First-principles data

We ran r2SCAN on Ti occupying one Zr lattice site in an orthorhombic-phase Hf0.5Zr0.5O2 stack with TiN(111) top and bottom electrodes and excess O at an areal density of 5.6 nm⁻² (interface 2, 3.0 Å from the electrode's outer plane, site bound to 6 O, 6.3×10¹³ /cm²) (remark: one site in one model; the oxide holds a little charge at the Fermi level; only its sign was checked against measurements) and found that its electron barrier shift (positive for an increase in effective work function) is 0.11 eV.